{"formula": "Zn₄BeMgSe₂Te₄", "sg": "Cm, #8", "xc": "r²SCAN", "highest zone-centre vibration of the computed cell [cm⁻¹]": 414.5, "energy of mixing from BeZn2SeTe2 and MgZn2SeTe2 in the Imm2 structure [meV/atom]": 3.547}
{"formula": "MgZrAuAg", "sg": "F-43m", "xc": "GGA-PBEsol", "elastic constant C44 [GPa]": 60.44, "Drude plasma energy (mean over directions) [eV]": 4.051, "resistivity times mean free path, ρλ (mean over directions) [10⁻¹⁶ Ω m²]": 16.37, "Poisson's ratio (Hill average)": 0.352, "longitudinal speed of sound in a polycrystal [km/s]": 4.215, "transverse speed of sound in a polycrystal [km/s]": 2.015}